Calculated properties

## C12H12CdCl2N2O2 [P-1], H vacancy, site 2i at 0.08 0.91 0.7, in equilibrium with the phases into which the crystal would decompose
r2SCAN+rVV10 with HSE06 band edges results
formation energy at the VBM for charge state +1: 0.27 eV
formation energy at the VBM for charge state 0: 2.36 eV
formation energy at the VBM for charge state -1: 5.07 eV

## orthorhombic ordered CdTe₀.₂₅Se₀.₇₅ [Pmm2], terbium incorporated on the cadmium sublattice, Wyckoff position 1b at (0, 0.5, 0.04), most favourable chemical potential limit for the defect
r2SCAN+rVV10 with HSE06 band edges results
formation energy at the VBM for charge state +1: -0.06 eV
formation energy at the VBM for charge state 0: 1.21 eV

## MgCd3Te4 [P-43m], Te vacancy, in the growth that favours it most
r2SCAN+rVV10 with HSE06 band edges results
remark: further charges may be stable
formation energy at the VBM for charge state +2: 0.13 eV
formation energy at the VBM for charge state +1: 1.59 eV
formation energy at the VBM for charge state 0: 2.08 eV
formation energy at the VBM for charge state -1: 3.85 eV
formation energy at the VBM for charge state -2: 5.62 eV
formation energy at the VBM for charge state -3: 8.55 eV

## Ca5ZnO6 [C2/m], Ni on Zn's site, in the growth that favours it most
r2SCAN with HSE06 band edges results
formation energy at the VBM for charge state +2: -2.32 eV
formation energy at the VBM for charge state +1: -1.21 eV
formation energy at the VBM for charge state 0: 0.00 eV
formation energy at the VBM for charge state -1: 4.25 eV
formation energy at the VBM for charge state -2: 9.04 eV